| Formula | Symmetry | System | Method | Result | measured |
|---|---|---|---|---|---|
| Br3 Cs1 Tc1 | P63/mmc | - | r²SCAN+rVV10 | crystallographic density D_x 5.39 g/cc; E_hull (compound itself excluded from the hull) 255 meV per atom; energy of cohesion 3.35 eV/atom; electronic DOS g(E_F) 0.55 per eV per atom | - |
| Cu2S (cuprous sulfide) | P4212 | spin-paired calculation | r²SCAN+rVV10 | crystallographic density D_x 5.42 g/cc; energy of cohesion 3.95 eV/atom; electronic DOS g(E_F) 0.03 per eV per atom | Cu2S (phase not stated): density 5.6 g/cm³ (293 to 298 K), cohesive energy 3.55 eV per atom (heats of formation) |
| Ag1 Cu1 F6 K2 | P21/c | - | DFT-r2SCAN | crystallographic density D_x 4.15 g/cc; energy of cohesion 3.62 eV/atom | - |
| Ga1 Lu1 Pt2 | Cmcm | - | DFT-r2SCAN | crystallographic density D_x 15.12 g/cc; E_hull (compound itself excluded from the hull) 9 meV per atom; energy of cohesion 5.76 eV/atom; electronic DOS g(E_F) 0.46 per eV per atom | - |